Crystal, Symmetry, Case, Theory, Theoretical band gap [eV], expt.
ordered Hf0.6Zr0.4Se2, C2/m, "nanosheet, 1-layer-thick film", r2SCAN+D3(BJ), 0.87, -
(0001)-oriented Pt3V surface, P6_3/mmc, 8.9-Å-thick slab, TM, 0.00, -
CoPS, Pmn2_1, -, HISS, 1.62, "CoPS (pyrite-type derivative, tetragonal): band gap = 0.4 eV (298 K)"
(010)-oriented ordered LaP0.2As0.8 surface, Immm, 9.1-Å-thick slab, vdW-DF3-opt1, 0.00, -
(110)-oriented Nb8Ni surface, I4/mmm, 20.3-Å-thick slab, PBEsol, 0.00, -
La5NO2S4, C2/m, -, HSE06, 2.30, -
(010)-oriented Cu6NiPt surface, C2/m, 9.1-Å-thick slab, HSE06, 0.00, -
Cd3HgS4, Pm-3m, -, r2SCAN, 0.00, -
(001)-oriented GaGeMn surface, I4/mmm, 5.7-Å-thick slab, PBEsol+DMFT, 0.00, -
PdAuSn, I4mm, "(110) surface, 10.0 Å film", HSE06, 0.00, -
(11-20)-oriented AlBaHSn surface, P3m1, 6.9-Å-thick slab, HSE06, 0.40, -
F4In2Pb, I4/mmm, "nanosheet, layer count 3", rVV10, 1.53, -
InTe4Y5, I4/m, -, PBEsol, 0.00, -
(100)-oriented AsGa2InSb2 surface, Imm2, 8.6-Å-thick slab, HSE06, 1.42, -
K2NiO2, -, "(110) slab, thickness: approx. 11 Å", HSE06, 3.71, -
(110)-oriented AlAu2 surface, Fm-3m, 8.5-Å-thick slab, HSE06, 0.00, "bulk AlAu2 (phase not stated): band gap = 0 eV (metallic, no gap)"
Cu2MoO7W, P-1, -, optPBE-vdW, 0.47, -
(100)-oriented Ir2Mg2Sr surface, I4/mmm, 13.1-Å-thick slab, PBEsol, 0.00, -
(001)-oriented Al3Nb2 surface, C2/m, 14.3-Å-thick slab, optB86b-vdW, 0.00, -
Ge2MnNi4Si4, C2, -, HSE06, 0.00, -
AgSTeY, C2/m, -, B3LYP, 2.64, -
(11-20)-oriented BeSeTe2Zn2 surface, P3m1, 10.2-Å-thick slab, HISS, 3.02, -
AuInSb, F-43m, "(110) surface, 4.7 Å film", r2SCAN+SOC, 0.00, -
BiCu2GeHf2SbSi, I2_12_12_1, -, HSE06, 0.00, -